First-principles data

## Ru growth on the Ru(0001) surface by thermal ALD with sequential pulses of Ru(MeCp)2 and then (CH3)2NNH2, doses: 10 Pa for 2 s then 100 Pa for 10 s, with 5 s purges
a mean-field microkinetic model on rev-vdW-DF2 (worse than guessing on published processes) results
remark: this model missed its lab check; the model has no sink for the precursor's carbon, so any that stays limits growth; no growth of Ru, with solid C favoured; that may be false, as this functional puts deposition too far uphill
net Ru GPC at 100 °C: 0.00 atoms/nm²
net Ru GPC at 200 °C: 0.00 atoms/nm²
net Ru GPC at 300 °C: 0.00 atoms/nm²
net Ru GPC at 400 °C: 0.00 atoms/nm²